At the PBEsol on HSE06 geometries level, the aluminum-silicon pair (AlZr–SiZr) in monoclinic zirconium oxide [P2₁/c, monoclinic] (charge 0, spin 1/2, about C1 symmetry, nucleus: Al with 6 O at 1.87 to 2.02 Å, part of the defect, 4.98 Å from the atom with the most spin) (remark: a lower, rearranged state exists) shows a ²⁷Al CQ of 5.69 MHz and a Voronoi spin population of the atom of 0.000 electrons.
According to HSE06, a regular As-As bond with added NH near the interface of Al2O3 on As-terminated In0.5Ga0.5As(001) (at a depth of 1.2 Å in In₀.₅Ga₀.₅As, measured from interface 1 between its upper As-terminated (001) face and Al₂O₃) (remark: one site in one model; a lower structure may be missing; includes a wider rearrangement of the stack; not checked against measurements) has a reaction energy for passivation exchanging atoms with gas-phase N₂ and H₂, Fermi level at mid-gap of In₀.₅Ga₀.₅As, exothermic negative of 0.05 eV and a passivation reaction energy (negative if exothermic) from NH3, releasing H2 (Fermi level at mid-gap of In0.5Ga0.5As) of 1.16 eV.
According to HSE06, the beryllium-zinc pair (BeAl–ZnAl) in aluminum nitride (charge -1, spin 1/2, about Cs symmetry, nucleus: Be with 4 N at 1.80 to 1.84 Å, part of the defect, 1.81 Å from the atom with the most spin) has an isotropic hyperfine coupling constant for ⁹Be of 4.04 MHz, an axial component b of the beryllium-9 hyperfine tensor (A∥ = A_iso + 2b) of -0.87 MHz, a ⁹Be quadrupole coupling constant of 0.32 MHz, a quadrupolar asymmetry parameter ηQ of 0.51, a Voronoi spin population of the atom of -0.006 electrons and a site-projected net spin of s character (PAW sphere) of -0.003 electrons.
According to r²SCAN+rVV10, Hf(NMe2)4 adsorbed on bare amorphous HfO2 (associative (non-dissociative) adsorption at 0.84 nm⁻²) (remark: one small patch, and a learned potential made the glass) has a d_min(Hf_ads-O_surf) of 2.23 Å, a d_min(N_ads-Hf_surf) of 2.23 Å, a largest Hf-N bond length change, adsorbed minus free molecule of 0.274 Å and a largest C-N bond length change, adsorbed minus free molecule of 0.034 Å.
At the HSE06 level, an N vacancy close to the SiO₂/GaN interface for the two polar orientations of GaN (in the GaN, 5.9 Å away from interface 2 with SiO₂, nitrogen face (0001̄)) (remark: one site in one model; a metastable level; this method missed its lab check) shows an Et − Ev (+2/+1), GaN of 0.40 eV.
At the rev-vdW-DF2 level, dissociation of adsorbed CH₃OH into adsorbed CH₃ and OH on Ru(0001) with 1.3 ethylbenzene (PhEt) molecules per nm² already adsorbed (1.59 nm² cell, PhEt: ethylbenzene) (remark: this method missed its lab check on clean surfaces' barriers; only an estimate, as no saddle converged) shows an activation barrier relative to the adsorbed reactant of 1.05 eV, a reverse activation barrier from the separately adsorbed products of 1.88 eV and an apparent activation energy relative to the gas-phase reactant of 0.43 eV.
At the LC-ωPBE-D3(BJ)/SMD//B3LYP-D4 level, HF₂⁻-induced Ge–Ge cleavage of Ge(GeH₃)(OH)₂-GeH₃ in water (cluster model for Ge) (no further explicit solvent waters, etchant at 1 M, associative pathway) (remark: this method missed its lab check; the change with temperature is unreliable; with so few waters the barrier may be far off; ωB97M-V's barriers for Ge and SiGe are far above those from measured etch rates) shows a common logarithm of the transition-state theory (TST) rate per bond per second in 1 molar etchant at 80 °C of -6.0.
At the LC-ωPBE-D3(BJ)/SMD//B3LYP-D4 level, W–O bond cleavage in WO₂(OH)-OWO₂OH (WO₃ cluster model) by two HF molecules in aqueous solution (alternative to the lowest reaction path found, bond from metal to entering group formed first, 3 extra explicit waters, c(etchant) = 1 mol/L, etchant fragments already together) (remark: this method missed its lab check; rough, as a constrained structure stands in for a saddle; the metal has fewer neighbors than in many solids, so may react far more easily than its film; the metal may hold too few waters; ωB97M-V's barriers on metals are below measured ones; forms with a further bridge, which can be much lower, were left out) shows an overall free-energy barrier ΔG‡ (25 °C, largest climb from the reactants or any earlier minimum) of 52.9 kJ/mol.